Formula; Space group; Case; Theory; Remark; Result; expt.
MgCdZnO3; P63mc; neutral antisite zinc on the cadmium sublattice (Zn_Cd), 48-atom cell; DFT (r2SCAN); -; "average outward movement of the atoms coordinating the defect site -0.179 Å; largest host-atom relaxation distance 0.214 Å"; -
tungsten diphosphide; Cmc21; tungsten-site silver (Ag_W), 25% Ag; HSE12s; doubtful: the average over energy may be far from the value at the Fermi level itself, and can even change the other way; near-Fermi-level density of states (DOS, window half-width ≈ 0.4 eV) 0.204 states/eV per atom; -
TaMoSe3Te; Cm; sheet, 1 layer; MS-B86bl; -; electron affinity 4.95 eV; -
Sr3Pd; Cmcm; Hf substituting for Sr (14-fold site), 1 in 18; optB88-vdW; -; near-Fermi-level density of states (DOS, window half-width ≈ 0.4 eV) 0.821 states/eV per atom; -
La2AgSi3; P-6m2; -; DFT (r2SCAN); -; "unit-cell parameter a 4.258 Å; unit-cell parameter c 8.710 Å"; -
Au3Cu2; I4/mmm; (110) surface, 8.0 Å film; BEEF-vdW; doubtful: it includes the strain energy of another functional's geometry; specific surface energy 0.98 J/m²; Cu0.4Au0.6 (alloy): mean surface energy = 0.91 J/m² (1123 K)
Ca2Au4Ga3Sn; P-4m2; neutral gold vacancy defect (Vac_Au) (site 2 of 3), 30-atom cell; DFT (LDA); -; near-Fermi-level density of states (DOS, window half-width ≈ 0.4 eV) 0.436 states/eV per atom; -
AuAg4In; P3m1; -; SOGGA; -; near-Fermi-level density of states (DOS, window half-width ≈ 0.2 eV) 0.275 states/eV per atom; -
Nb2V2C3; C2/m; Cr substituting for V, 25% Cr; hybrid DFT (HSE06); -; near-Fermi-level density of states (DOS, window half-width ≈ 0.4 eV) 0.322 states/eV per atom; -
Ag2TlBiCl6; R3; neutral silver vacancy defect (Vac_Ag) (site 2 of 2), 30-atom cell; DFT (LDA); doubtful; "total spin magnetic moment of the cell 0.351 μB; maximum atom-resolved spin moment 0.051 μB"; -
TaPt14Cu; P4/mmm; -; PET-OMat-S (machine-learned potential); -; "isotropic shear modulus μ (Hill approximation) 69.37 GPa; Young's modulus (Voigt–Reuss–Hill average) 189.8 GPa; C11 346.4 GPa; C12 160.3 GPa; C13 209.0 GPa; C33 304.6 GPa"; -
YSc2InN4; C2/m; neutral nitrogen vacancy defect (Vac_N) (next to 1 In, 4 Sc and 1 Y), 32-atom cell; r2SCAN+D3(BJ); -; "theoretical widest band gap in the vicinity of the Fermi level 0.998 eV; theoretical energy separation between the highest filled and lowest empty states 0.000 eV"; -
CsK2ScP2O8; P-3m1; potassium-site strontium (Sr_K), 1 in 4; rev-vdW-DF2; doubtful: it includes the strain energy of another functional's geometry; energy of substitution 0.75 eV; -
In3TiGa5Sb9; P1; close pair; MACE-MPA-0+D3(BJ) (machine-learned potential); -; pair binding energy (negative = bound) -0.114 eV; -
Zn2HfGeO6; R3; -; DFT-PBEsol; doubtful; hole effective mass (harmonic mean over directions) 1.327 m_0; -
CoNi3Cu2; -; slab model of the (0001) surface, about 12 Å thick, with Ru for the outermost Ni; DFT-PBEsol; -; WF 5.58 eV; -
MnRuNiGa(110) slab; F-43m; 4.1 Å film; hybrid DFT (HSE06); doubtful: it includes the strain energy of another functional's geometry; specific surface energy 1.82 J/m²; -
Ca3Ni7Si2; R-3m; -; DFT-PBEsol; -; "near-Fermi-level density of states (DOS, window half-width ≈ 0.4 eV) 0.567 states/eV per atom; isotropic shear modulus μ (Hill approximation) 54.66 GPa; Young's modulus (Voigt–Reuss–Hill average) 141.1 GPa; C11 176.5 GPa; C12 69.51 GPa; C13 77.36 GPa"; -
Au3In2Bi(010) slab; Cmcm; 3.8 Å film; hybrid DFT (HSE06); -; theoretical band-gap energy 0.00 eV; -
CoPt6In; Pmmm; cobalt-site iron (Fe_Co), 1 in 4; DFT (r2SCAN); -; "near-Fermi-level density of states (DOS, window half-width ≈ 0.4 eV) 0.722 states/eV per atom; electron spin polarization in an energy window around EF 3.33 %; total spin magnetic moment of the cell 1.51 μB; maximum atom-resolved spin moment 3.595 μB"; -
CsLaTe2(11-20) slab; R-3m; 14.1 Å film; SevenNet-0 (machine-learned potential); -; specific surface energy 0.38 J/m²; -
Ba2IrCu; R3m; neutral iridium vacancy defect (Vac_Ir), 28-atom cell; DFT (LDA); -; near-Fermi-level density of states (DOS, window half-width ≈ 0.4 eV) 0.739 states/eV per atom; -
LaYInGa(110) slab; F-43m; 7.9 Å film; optB88-vdW; -; WF 3.71 eV; -
In7GaSe8; -; neutral indium vacancy defect (Vac_In) (site 1 of 3) in a sheet, 32-atom cell, from the pure elements; PET-OMat-S (machine-learned potential); -; ΔEf 2.54 eV; -
ScTi2Ru3; P4/mmm; neutral Sc vacancy, 54-atom cell; r2SCAN+SOC; doubtful; near-Fermi-level density of states (DOS, window half-width ≈ 0.4 eV) 0.431 states/eV per atom; -
CoTeI; C2/m; freestanding sheet, 1 layer; HSE06+BSE; -; "ground-state direct-exciton binding energy 0.550 eV; first bright exciton energy EX 1.117 eV"; -
Sc4InGeC2; P-6m2; -; MACE-MPA-0 (machine-learned potential); -; formation energy -0.63 eV per atom; -
FeCoPd2(100) slab; I4/mmm; 3.7 Å film; DFT (r2SCAN); -; WF 4.66 eV; -
Zn2OS; I-42d; -; HSE12; -; theoretical band-gap energy 2.88 eV; ZnO0.5S0.5 (alloy): band gap = 2.6 eV (film)
Ru3Ir2Ni(11-20) slab; P3m1; 5.4 Å film; hybrid DFT (HSE06); doubtful: it includes the strain energy of another functional's geometry; specific surface energy 3.41 J/m²; -
ZrCo2P2(100) slab; I4/mmm; 3.7 Å film; DFT (r2SCAN); -; WF 4.81 eV; -
hexagonal zirconium(II) oxide; -; oxygen-site phosphorus (P_O), 1 in 18; DFT (LDA); -; near-Fermi-level density of states (DOS, window half-width ≈ 0.4 eV) 0.115 states/eV per atom; -